Computed values

Crystal & Symmetry & System & Method & Remark & Result \\
\hline
Pd5AgSn3(10-10) surface & P6_3/mcm & 13.7 Å film & DFT (PBEsol) & - & work function φ 4.74 eV \\
D022 TaPd3 & I4/mmm & Mn_Pd (site 1 of 2), 1 in 27 & DFT (PBEsol) & - & unit-cell parameter a 3.876 Å; c lattice constant 7.935 Å; average distance from the impurity site to the 12 nearest atoms 2.744 Å; per-atom volume change ΔV/V0 -0.204 % \\
2H delafossite YCuO2 & - & Ir_Cu, 12.5% Ir & DFT (PBEsol) & - & total spin magnetic moment of the cell 2 μ_B \\
VNiGa(11-20) surface & P6_3/mmc & 8.2 Å film & DFT-LDA & - & theoretical E_gap 0.00 eV \\
Sc3Pd4Ag & R-3m & Co_Pd (next to 3 Ag, 6 Pd and 5 Sc), 1 in 16 & DFT (PBEsol) & - & substitution energy 1.37 eV \\
Cu2CdGeS3Te & Cm & Mn_Cu, 1 in 8 & DFT (PBEsol) & - & substitution energy 0.56 eV \\
LiCu2GaS4 & Fmm2 & - & DFT (r2SCAN) & - & near-Fermi-level density of states (DOS, window half-width ≈ 0.4 eV) 0.667 states/eV per atom \\
Ta2Nb2CrN5 & I4mm & - & DFT (PBEsol) & not the ground state & magnetization M 0.26 μB/atom \\
Sr2PbGe2 & Cmmm & - & DFT (PBEsol) & - & enthalpy of formation -0.58 eV/atom \\
PdAu3Al & C2/m & neutral Pd vacancy, 30-atom cell, from the pure elements & OFR2 & doubtful: it includes the strain energy of another functional's geometry & E_f 1.43 eV \\
SnGe3STe2Se & P1 & - & HSEsol & doubtful: it includes the strain energy of another functional's geometry & ΔE_mix vs. Pm SnGe3STe3 and Pm SnGe3SSe3 -2.175 meV per atom \\
Cu2InAlTe4(100) surface & I-42m & 6.1 Å film & DFT (r2SCAN) & - & ionisation energy 4.86 eV \\
NaScP2S6 & Fdd2 & Bi_S (site 2 of 3), 1 in 24 & DFT-LDA & doubtful: it includes the strain energy of another functional's geometry & substitution energy 2.74 eV \\
Sr2Zn7In & P-4m2 & neutral Sr vacancy, 30-atom cell & DFT (PBEsol) & - & near-Fermi-level density of states (DOS, window half-width ≈ 0.4 eV) 0.483 states/eV per atom \\
Ir2ZnGa(110) surface & P4/mmm & 8.5 Å film & r2SCAN+SOC & - & work function φ 5.00 eV \\
Ag2HgGeS2Se2 & Fmm2 & Cl substituting for Se, 1 in 8 & DFT (r2SCAN) & doubtful & substitution energy -0.04 eV \\
Zr4Cu4AlGa3 & P-43m & - & DFT-LDA & - & near-Fermi-level density of states (DOS, window half-width ≈ 0.4 eV) 0.212 states/eV per atom \\
Cd2HgZnS4 & P1 & neutral V_Hg, 32-atom cell & DFT (r2SCAN) & - & average outward movement of the atoms coordinating the defect site -0.066 Å; maximum host-atom displacement Δr_max 0.211 Å \\
Sc2HfPd3Ge3(010) surface & Amm2 & 5.8 Å film & r2SCAN+D3(BJ) & - & theoretical E_gap 0.00 eV \\
CaZr5N6(010) surface & C2/m & 14.6 Å film & DFT-LDA & doubtful: it includes the strain energy of another functional's geometry & surface energy 3.52 J/m2 \\
VS2 & R3m & - & r2SCAN+D3(BJ) & - & B0 50 GPa \\
MnPtCo2Ni4B8 & Cm & - & DFT (r2SCAN) & - & average distance between Pt and its 7 nearest neighbours 2.244 Å; average distance between Mn and its 7 nearest neighbours 2.142 Å \\
Ni6In2N & Fm-3m & - & r2SCAN+rVV10 & - & volume per atom 11.7 A^3/atom \\
Nb3Al2C & P4132 & Ga substituting for Al, 1 in 8 & DFT-LDA & - & theoretical HOMO-LUMO gap 0.000 eV \\
Ba4SeTe3 & Cmmm & neutral H interstitial, 32-atom cell & hybrid DFT (HSE06) & - & theoretical maximum gap around the Fermi energy 1.520 eV; theoretical HOMO-LUMO gap 0.000 eV \\
MgRh2Al(110) surface & P4/mmm & 6.4 Å film & hybrid DFT (HSE06) & doubtful & near-Fermi-level density of states (DOS, window half-width ≈ 0.2 eV) 0.414 states/eV per atom \\
Li8Pb3(110) surface & C2/m & 4.0 Å film & HISS & - & work function φ 3.00 eV \\
ScHfP2 & R-3m & (10-10) surface, 10.6 Å film & r2SCAN+SOC & doubtful: it includes the strain energy of another functional's geometry & surface energy 2.11 J/m2 \\
MgBiS2Br & - & slab model of the (100) surface, about 13 Å thick (on the ordered crystal's own axes), with In for the outermost Bi & HISS & - & theoretical smallest direct gap 3.042 eV \\
Nb6VPd(100) surface & I4/mmm & 4.6 Å film & hybrid DFT (HSE06) & doubtful: it includes the strain energy of another functional's geometry & surface energy 2.27 J/m2 \\
Au3In2Bi & Cmcm & - & hybrid DFT (HSE06) & doubtful: it includes the strain energy of another functional's geometry & enthalpy of formation -0.16 eV/atom \\
Pd2AgCuIn & R3m & neutral V_Ag, 35-atom cell & optPBE-vdW & - & near-Fermi-level density of states (DOS, window half-width ≈ 0.4 eV) 0.543 states/eV per atom \\